{"formula": "LiAg3Ge2O6", "sg": "P2_1", "xc": "r2SCAN meta-GGA", "remark": "doubtful: the cell and its end members may not have kept one structure", "mixing energy relative to Ag2GeO3 and Li2GeO3 in the P212121 structure [meV atom⁻¹]": 3.277}
{"formula": "strontium magnesium arsenide (SrMg2As2)", "sg": "I4/mmm", "xc": "HSE06 hybrid DFT", "mean atomic volume [Å^3/atom]": 24.3}
{"formula": "Ta4CoSi", "sg": "I422", "xc": "TM", "DOS within ~0.4 eV of E_F [states/eV per atom]": 0.836, "mixing energy relative to Ta2Si and Ta2Co in the I4/mcm structure [meV atom⁻¹]": -33.01}
{"formula": "TlGeSbCl6", "sg": "P312", "xc": "r2SCAN meta-GGA", "m_e* [m_0]": 0.59}